| Formula | Symmetry | System | Theory | Result |
|---|---|---|---|---|
| monoclinic Pt-Pd-Cd compound PtPd2Cd | C2/m, No. 12 | - | PET-MAD-S 1.6 (machine-learned potential) | lowest optical phonon at the zone centre (negative if imaginary) 81.72 cm⁻¹ |
| ZrTa6C7 | R-3m | -2% uniaxial strain along [0001] | PBEsol | volume 11 Å³ per atom |